Crystal  Space group  System  Functional  Result  expt.
γ-FeH2Ti  Cmmm  no spin  r²SCAN  shear modulus 79 GPa; Young's modulus 211 GPa  -
K3S4Ta  Pnma  -  r2SCAN+rVV10  density 3.09 g/cm³; energy above competing phases -197 meV/atom; cohesive energy 4.41 eV/atom  -
BIr3Ta  Pm-3m  -  r²SCAN  largest atomic moment 0.37 μB; magnetisation 0.00 T; size of the spin polarisation at Fermi level 0.0 %; lead of parallel spins over the best other order -4 meV per magnetic atom  -
Co2FO4P  I41/amd  -  r²SCAN  density 4.26 g/cm³; cohesive energy 5.10 eV/atom  -
BiO7P2Rb  Cm  -  r²SCAN  density 4.34 g/cm³; energy above competing phases 34 meV/atom; cohesive energy 4.92 eV/atom  -
CMo2NdSi2  P4/mmm  no spin  PBE  formation energy -0.5 eV/atom  -
Ca3Rh4Si4  I-43m  -  r²SCAN  volume 18 Å³/atom  -
KNaB2S4  C2  -  r2SCAN+rVV10  theoretical band gap 2.9 eV  -
Cr5F13  C2/m  -  r2SCAN+U  largest atomic moment 3.00 μB; magnetisation 0.00 T; lead of parallel spins over the best other order -13 meV per magnetic atom  -
NaCuV2O6  C2/c  -  r²SCAN  net magnetic moment 0.0 μB/atom  -
hexagonal Y2O2S  P-3m1  -  r²SCAN  volume 16 Å³/atom  -
herbertsmithite (Cl2Cu3H6O6Zn)  -  -  r2SCAN+rVV10  theoretical band gap 1.2 eV  -
AsCoHf2  P21/m  -  r²SCAN  volume 17 Å³/atom  -
Cu2GaISe2  Cmc21  -  r2SCAN+rVV10  bulk modulus 62 GPa  -
CeLa2O5  Pnma  -  r²SCAN  theoretical band gap 2.3 eV  -
AlIr2La6  Immm  -  r²SCAN  density 7.66 g/cm³; energy above competing phases 22 meV/atom; cohesive energy 5.16 eV/atom; states at Fermi level 0.86 per eV per atom  -
BiCs2IO6  Fm-3m  -  an optimally tuned hybrid (PBE-based)  tuned share of exact exchange at short range 23.1 %; spread of the Wannier function that it's tuned on 0.99 Å²  -
C2Nb3Re4Ti  P4mm  no spin  r²SCAN  density 13.19 g/cm³; cohesive energy 7.35 eV/atom; states at Fermi level 0.34 per eV per atom  -
LiFeTiO4  Imma  -  r²SCAN  net magnetic moment 0.0 μB/atom  LiFeTiO4 (spinel, Fd-3m): saturation moment per atom 0.011 μB (not the sample quenched from 1000 C)
In2RhRu  Fm-3m  no spin  r²SCAN  volume 16 Å³/atom  -
MgNi4Sc  F-43m  element: H  r²SCAN  mean binding energy of the H that fills it 0.09 eV  -
Cl4Sc3  P21/m  -  HSE06  theoretical least direct gap 0.80 eV  -
PdPtSi  I-4m2  -  PBE  volume 16 Å³/atom  -
Co4MnTh  P63mc  -  r²SCAN  volume 15 Å³/atom  -